Computed values

| Formula | Space group | Case | Theory | Remark | Result |
|---|---|---|---|---|---|
| V5MnSi2 | P-4m2 | - | r2SCAN meta-GGA | doubtful: the average over energy may be far from the value at the Fermi level itself, and can even change the other way | electronic DOS in a window of about ±0.4 eV centered on the Fermi energy 0.791 states/eV per atom |
| In3As2Sb | P-3m1 | - | optB86b-vdW | - | electronic DOS in a window of about ±0.4 eV centered on the Fermi energy 0.493 states/eV per atom |
| majindeite (Mg2Mo3O8) | - | Mg-site Lu (4-fold site), 1 of 4 replaced | DFT (PBEsol) | doubtful: the cell isn't fully relaxed | electronic DOS in a window of about ±0.4 eV centered on the Fermi energy 0.194 states/eV per atom |
| AlB2-type titanium diboride | P6/mmm | Ti-site Sn, 1 of 8 replaced | r2SCAN+SOC | - | electronic DOS in a window of about ±0.4 eV centered on the Fermi energy 0.172 states/eV per atom |
| PtSeTe | P3m1 | - | HSE06 hybrid DFT | - | electronic DOS in a window of about ±0.4 eV centered on the Fermi energy 0.275 states/eV per atom |
| HfNbV2O8 | Cm | Ta substituting for V (6-fold site), 1 in 6 | DFT (PBEsol) | - | electronic DOS in a window of about ±0.4 eV centered on the Fermi energy 0.274 states/eV per atom; spin polarization near the Fermi level 94.49 %; total spin magnetic moment of the cell 9 Bohr magnetons; maximum site-projected spin moment 1.451 Bohr magnetons |
| Pt5Cu6Zn | Immm | - | SOGGA | doubtful: the average over energy may be far from the value at the Fermi level itself, and can even change the other way | electronic DOS in a window of about ±0.4 eV centered on the Fermi energy 0.670 states/eV per atom |
| Zr4CuGa | P4/mcc | - | HSE06 hybrid DFT | - | electronic DOS in a window of about ±0.4 eV centered on the Fermi energy 0.949 states/eV per atom |